| formula | symmetry | system | method | remark | result |
|---|---|---|---|---|---|
| Pd at the Cu(111)/Ru(0001) coincidence interface | - | one solute per 0.72 nm² of interface, lattice-matched at 13:12 surface cells with a 16.1° twist, mismatch strain of -2.7% and -2.7% taken up by Ru | RPBE | the same calculation in r2SCAN missed its lab check; an idealized interface, with no sites tried inside the Ru; the conductor would break within itself first | Rice-Wang strengthening energy per solute atom (positive = strengthening, negative = embrittling), solute remaining on the Cu surface -0.12 eV |
| reaction Ti(NH2)I* + H* → Ti(NH2)* + HI* on the N/Ti-terminated TiN(100) surface | - | - | optB88-vdW//rev-vdW-DF2 | the same calculation in rev-vdW-DF2 missed its lab check; no saddle, and the path may rise further; the top lies below the separated reactants or products | energy of the highest point on the proposed path relative to the reactants adsorbed separately 2.43 eV |
| Cl2 adsorbed on hydroxylated anatase TiO2(001), with 4.7 terminal OH per nm² | - | coverage 0.78 per nm², intact | r2SCAN+rVV10 | the real surface's reconstruction is left out | shortest H···Cl hydrogen-bond distance (surface O-H donor) 2.39 Å; largest change in d(Cl–Cl) from the free to the adsorbed molecule 0.042 Å |
| CH2CCH2 on Pt(111) | - | - | optB88-vdW//rev-vdW-DF2 | the same calculation in rev-vdW-DF2 missed its lab check on binding energies | ΔG_ads (harmonic approximation, 200 °C, 10 Pa) -0.90 eV; ΔG_ads (harmonic approximation, 300 °C, 10 Pa) -0.62 eV; ΔG_ads (harmonic approximation, 400 °C, 10 Pa) -0.35 eV |
| amorphous Si3N4 film surface with NH2 and NH site densities of 4.3 and 4.3 nm⁻², respectively | - | 1,2-ethanedithiol adsorbed, lateral cell area: 1.16 nm² | ωB97M-V//r2SCAN+rVV10 | not checked against measurements; one patch of a glass that a learned potential made; the slab has a lower form | molecular E_ads, negative for exothermic adsorption -0.82 eV |
| gas-phase dissociative ionization e⁻ + Rh(acac)(C4H6) → Rh(acac) + 1,3-C4H6⁺ + 2 e⁻ | - | acac: acetylacetonato, ligand: butadiene | B2GP-PLYP-D3(BJ)//ωB97X-D3(BJ) | not checked against measurements; a ground state's spin is unsure | thermochemical reaction threshold ΔE(0 K) 12.34 eV |
| H interstitial in 2:1:1 (In:Ga:Zn) amorphous In-Ga-Zn oxide | - | sample #6 (171 atoms), Fermi level at the CBM, relative to ½H2 | DD-PBE0 | a learned potential made the glass; not checked against measurements | formation energy at the most stable site in charge state +1 -0.81 eV; lowest formation energy over sites at charge -1, considering only hydride configurations at -1 0.74 eV; E_form at the most stable site (OH beside 2 trapped e⁻, q = -1) 0.51 eV |
| amorphous In-Ga mixed oxide with a molar In-to-Ga ratio of 1:5 | - | O atom (bonded to 3 In and 1 Ga; 3.67 Å from the defect) at interstitial H (charge +1; as a hydroxyl; nearest metals Ga at 2.3 Å, Ga at 2.4 Å, Ga at 2.5 Å, In at 3.1 Å and In at 3.2 Å) | HSE06 on r2SCAN geometries | such values missed their lab check; a learned potential made the glass | ¹⁷O quadrupolar coupling constant C_Q 2.45 MHz |
| amorphous phase of InGaZnO4 (270 K/ps quench) | - | O atom (bonded to 2 In and 1 Ga at 1.87 to 2.15 Å), quenched structure 7, no defects | r²SCAN | such values missed their lab check; a learned potential made the glass | ¹⁷O quadrupolar coupling constant C_Q 5.27 MHz; asymmetry ηQ of the quadrupole coupling tensor 0.64 |
| an extra Li atom in organosilicate glass (SiCOH) with two methyl groups to three Si | - | charge +1, mean over cells | RPA on r2SCAN's orbitals | not checked against measurements; the glass is a bond-switching model; from 1 of 4 cells | ΔEm relative to r2SCAN for migration 10 Å from the lowest site 0.01 eV |
| O vacancy filled by one H in amorphous In-Ga-Zn oxide, In:Ga:Zn atomic ratio 1:3:6 | - | q = +1, d(H–Ga) = 1.65 Å, d(H–Zn) = 1.94 Å, d_min(H···O) = 2.65 Å | r²SCAN | a learned potential made the glass; this method's wavenumbers just missed their lab check | highest harmonic wavenumber of H 1574 cm⁻¹; Bader charge of H -0.46 e |
| regular Sn-Al bond with added H near the interface of amorphous Al2O3 on SnO(001) | - | distance from interface 1 into the SnO: 0.7 Å | HISS | one site in one model; one charge is only metastable; the passivant doesn't stay bonded at the defect; the defect moves or rebonds away from this site; the same calculation in HSE06 missed its lab check | Fermi level position above the SnO VBM where the stable charge state changes between +1 and -1 0.61 eV |
| ionizing collision of an electron with a free CF3CHF molecule producing C2HF3 + F⁺ + 2e | - | parent molecule: 1,2,2,2-tetrafluoroethyl radical | r2SCAN-D4//ωB97X-D3(BJ) | not checked against measurements | thermochemical reaction threshold ΔE(0 K) 20.63 eV |
| amorphous WO3 with 4.1 OH/nm² (model of the native oxide on W) | - | tetrakis(dimethylamido)hafnium adsorbed on a full inhibitor layer of trimethoxy(propyl)silane (bound by Si(nPr)(OMe)3 + H* → SiC5H13O2* + CH4O; 2.0 per nm²), less one molecule per cell,, lateral cell area: 1.46 nm² | transition-state theory on HSE06-D3(BJ)//r2SCAN+rVV10 | not checked against measurements; one patch of a glass that a learned potential made; with estimated vibrations | Arrhenius activation energy of molecular desorption at 250 °C 1.02 eV; log10[k_des,mol (s⁻¹)] at 150 °C 6.9; log10[k_des,mol (s⁻¹)] at 250 °C 9.3; log10[k_des,mol (s⁻¹)] at 350 °C 10.8 |
| surface reaction MoBr(ads) → Mo(ads) + Br(ads) on Si-terminated Mo3Si(110) | - | - | rev-vdW-DF2 | - | Mo-Br separation at the saddle point for the dissociating bond 4.01 Å; imaginary frequency of the transition state (magnitude, rigid slab) 36 cm⁻¹; q_Bader(ads) at the TS -0.31 e; ZPE difference between transition state and initial state -0.01 eV |
| pair of neutral F and Re atoms in vacuum | - | ΔE = E_pair − ΣE_atom, lowest electronic state identified | scalar-relativistic r2SCAN | not checked against measurements | two-body interaction energy at 0.5 Å separation 984.0 eV; two-body interaction energy at 0.6 Å separation 531.6 eV; two-body interaction energy at 0.7 Å separation 293.0 eV |
| amorphous In-Ga mixed oxide with a molar In-to-Ga ratio of 3:1 | - | O atom (bonded to 3 In; 3.67 Å from the defect) at interstitial H (charge -1; as a hydroxyl; nearest metals In at 2.5 Å, In at 2.5 Å, In at 2.8 Å, In at 3.0 Å and In at 3.1 Å) | HSE06 on r2SCAN geometries | such values missed their lab check; a learned potential made the glass; it may ionize in a larger cell; metals trap two of the electrons, and in HSE06 such forms are almost never as stable as charge +1; includes a lasting rearrangement of the glass | ¹⁷O quadrupolar coupling constant C_Q 5.16 MHz |
| hexagonal La2O3 | P-3m1, No. 164 | interstitial Cu atom (Cu_i) | HSE06 | a further charge may be stable; a lower state may be missing; this method missed its lab check | highest stable charge q 3 e; lowest stable charge state -1 e |
| antipolar orthorhombic (Pbca) HfO2 | - | clamped to the polar phase's (111) plane at -1% biaxial strain, in its own lowest orientation | r²SCAN | not checked against measurements | ΔE relative to the polar Pca2_1 film -19.4 meV per formula unit |
| bare ruthenium(0001) | - | reaction Ru(EtCp)2 → C14H17Ru* + H* (by C-H scission; Ru(EtCp)2 = bis(ethylcyclopentadienyl)ruthenium) at a full inhibitor layer of diethyl sulfide (bound by Et2S → C2H5S* + C2H5*; 2.5 per nm²), less one molecule per cell,, lateral cell area: 1.57 nm² | rev-vdW-DF2//r2SCAN+rVV10 | not checked against measurements; the inhibitors move aside, over an unknown barrier | energy of the adsorbed products relative to the separated reactants -0.51 eV |
| ionizing collision of an electron with a free AsHBr2 molecule producing AsHBr + Br⁺ + 2e | - | - | ωB97M-V//ωB97X-D3(BJ) | not checked against measurements | thermochemical reaction threshold ΔE(0 K) 14.20 eV |
| gas-phase dissociative electron attachment e⁻ + ZnMe(dmae) → ZnMe + dmae⁻ | - | dmae: 2-dimethylaminoethoxo | ωB97M-V//ωB97X-D3(BJ) | not checked against measurements | thermochemical reaction threshold ΔE(0 K) 2.46 eV |
| pair of neutral He and Mo atoms in vacuum | - | ΔE = E_pair − ΣE_atom, lowest electronic state identified | scalar-relativistic LDA | not checked against measurements | two-body interaction energy at 2.2 Å separation 0.221 eV; two-body interaction energy at 2.4 Å separation 0.120 eV; two-body interaction energy at 2.6 Å separation 0.061 eV; two-body interaction energy at 2.8 Å separation 0.027 eV; two-body interaction energy at 3 Å separation 0.007 eV |
| clean GaAs(001)-c(4×4)β | - | reaction H2O(g) → OH* + H* (dissociative adsorption) at the two atoms of one dimer (bare As and bare As), the dimer is the middle one of its block, 1.28 nm² cell | rev-vdW-DF2//r2SCAN+rVV10 | r2SCAN+rVV10 missed its lab check on barriers | transition-state energy relative to the adsorbed state 1.94 eV; ETS relative to separated reactants 1.71 eV; reverse reaction barrier 0.50 eV |
| interstitial oxygen in amorphous indium zinc oxide (In:Zn = 5:1) | - | peroxide dumbbell when relaxed at charge 0, O–In bonds of 2.16/2.24 Å at one end and 2.16/2.28 Å at the other, εF at CBM, vs. ½O2 | HSE06 (relaxed in HSE06) | a learned potential made the glass; not checked against measurements, and a related check on crystals missed; one site in one model; includes a lasting rearrangement of the glass | defect formation energy, q = -1 0.62 eV; defect formation energy, q = -2 -0.17 eV |
| gaseous RuCl2(CO)4 | - | name: tetracarbonyldichlororuthenium | binary-encounter-Bethe (BEB) theory on Hartree-Fock orbitals with an ωB97M-V threshold | not checked against measurements; Hartree-Fock's electronic state may differ from DFT's | total electron-impact ionization cross section at 10 eV 0.108 Å²; total electron-impact ionization cross section at 12 eV 0.943 Å²; total electron-impact ionization cross section at 15 eV 2.95 Å²; total electron-impact ionization cross section at 20 eV 6.37 Å²; total electron-impact ionization cross section at 30 eV 12.7 Å²; total electron-impact ionization cross section at 50 eV 18.7 Å² |
| surface reaction RhI* → Rh* + I* on the Al/Rh-terminated RhAl(110) surface | - | - | rev-vdW-DF2 | this method missed its lab check | intrinsic activation energy of the surface step, from the adsorbed reactant 0.37 eV |
| acetic acid adsorbed on fluorinated β-Ga2O3(010), with 2.9 terminal F and 8.7 bridging F per nm² | - | undissociated, 0.73 molecules/nm² | ωB97M-V//r2SCAN+rVV10 | not checked against measurements; the surface is metastable, as it has a lower form | E_ads (negative for stable adsorption) -1.85 eV |
| pair of neutral Sc and Hf atoms in vacuum | - | ΔE = E_pair − ΣE_atom, lowest electronic state identified | scalar-relativistic MP2 | not checked against measurements; lacks spin-orbit coupling, which matters here; less sure, as one determinant describes the pair poorly | two-body interaction energy at 1.8 Å separation 1.903 eV; two-body interaction energy at 2 Å separation -0.028 eV |
| O vacancy with added N near the amorphous Al2O3/amorphous InGa3Zn2O8 interface | - | 1.1 Å into the a-InGa3Zn2O8 from interface 1 | HISS | one site in one model; includes a wider rearrangement of the stack; an unsure charge correction; its depth differs with its charge; the same calculation in HSE06 missed its lab check | (+4/+2) charge transition level above the a-InGa3Zn2O8 VBM 2.28 eV |
| a-Al2O3 with a surface OH coverage of 7.2 per nm² | - | reaction Mo(CO)6 → Mo(CO)5* + CO at a full inhibitor layer of benzenethiol (bound by PhSH + OH* → C6H5S* + H2O; 2.7 per nm²), A = 1.11 nm², P = 10 Pa | transition-state theory on ωB97M-V//r2SCAN+rVV10 | not checked against measurements; an unconfirmed saddle; one patch of a glass that a learned potential made; the slab has a lower form; with estimated vibrations | common logarithm of the net per-site reaction rate in s⁻¹ at 150 °C, competition from other reactions ignored -21.8; common logarithm of the net per-site reaction rate in s⁻¹ at 250 °C, competition from other reactions ignored -17.7; common logarithm of the net per-site reaction rate in s⁻¹ at 350 °C, competition from other reactions ignored -14.9 |
| wurtzite-structure (B4) CoO(0001) with 5.7 bridging OH per nm², standing in for the native oxide of cobalt | - | reaction Ru(EtCp)2 → C14H17Ru* + H* (by C-H scission, and then H2O leaves to the gas; Ru(EtCp)2 = bis(ethylcyclopentadienyl)ruthenium) at a full inhibitor layer of aniline (bound by aniline + OH* → C6H6N* + H2O; 3.6 per nm²), less one molecule per cell,, A = 1.40 nm², P = 10 Pa | transition-state theory on optB88-vdW//r2SCAN+rVV10 | not checked against measurements; other bonds change too; the reference layer relaxed to a lower form; this method nearly closes the oxide's gap; with estimated vibrations | Arrhenius activation energy of the gaseous product's desorption step, 250 °C 1.03 eV; lg(k_des/s⁻¹) for gaseous product desorption, T = 250 °C 7.2 |